HSE06, with the vacuum from r²SCAN+rVV10 predicts that the (0001) surface of CsHg(NO3)Br2 (P63/mmc) has an E_vac − E_VBM (HSE06) of 6.73 eV and a hybrid-functional (HSE06) electron affinity at the most stable facet of 2.38 eV.
r2SCAN predicts that the (011̄2) surface of rhombohedral PrZn₈Ti₇F₄₈ (R3̄) has an E_surf of 0.28 J/m².
self-consistent phonons (a learned potential corrected by r²SCAN, on DFT's structure as the potential relaxed it when warm) gives cubic ordered Ba₀.₇₅Sr₀.₂₅O (Pm3̄m) (temperature: 300) a static ω_min in the supercell (SCPH, r2SCAN-corrected ML potential, T = 300 K) of 40 cm⁻¹, a SCPH static frequency of the lowest cell-doubling phonon at 300 K with an r2SCAN-corrected MLIP of 60 cm⁻¹, a static frequency of the lowest-lying zone-centre optic mode at 300 K by SCPH with an interatomic potential corrected to the r2SCAN level of 50 cm⁻¹, a SCPH static frequency of the lowest Γ-point optical mode (if polar) at 300 K with an r2SCAN-corrected MLIP of 50 cm⁻¹, a σ^A (300 K, SCPH, r²SCAN-corrected MLIP, incl. zero-point motion) of 0.36 and an equilibrium volume at 300 K (SCPH, r2SCAN-corrected MLIP) of 20.66 Å³ per atom.
r2SCAN gives Sc4V23HgGe24 (C2) a cell volume per atom of 15.3 Å³ per atom.
r2SCAN gives an Oᵢ center in orthorhombic LaPd₂Al₁₀ (Fmmm) an E_bind (single O interstitial) of 4.04 eV, a volume change on inserting one O atom of 1.2 Å^3 and a net cell magnetic moment change ΔM for one added O atom of 0.00 μB.
r2SCAN gives CaPtZn (Pnma) a density ρ of 8.47 g cm⁻³, an energy relative to competing phases of -31 meV per atom, a cohesive energy (E_coh) of 3.94 eV/atom and an electronic density of states at the Fermi level N(E_F) of 0.33 per eV per atom.
r2SCAN predicts that the (111) surface of La3AsN2 (Pmmn) has an E_surf of 0.84 J/m².
G₀W₀@r²SCAN gives rhombohedral Ba₃Mn₂O₈ (R3̄m) (start: r²SCAN) a QP gap E_g from r2SCAN-based G0W0 of 3.53 eV, a minimum direct quasiparticle gap within a single spin channel (G_0W_0, r²SCAN starting point) of 3.57 eV, a splitting between majority- and minority-spin conduction band minima in r²SCAN-based G0W0 of 0.00 eV and a valence band edge spin splitting (G0W0 on r2SCAN) of 0.00 eV.